r²SCAN gives ZrCuSi2 in P4/nmm a density of states within about 0.2 eV of the Fermi level of 0.376 states/eV per atom.
PBEsol gives A15 V3Si in Pm-3n (at 12 GPa) a density of states within about 0.2 eV of the Fermi level of 1.470 states/eV per atom.
LDA (VWN) gives Au4CuIn2Sn in Pmm2 (at 16 GPa) a density of states within about 0.2 eV of the Fermi level of 0.303 states/eV per atom.
r²SCAN gives MgZnSSe in P4/mmm (remark: doubtful) a density of states within about 0.2 eV of the Fermi level of 0.053 states/eV per atom.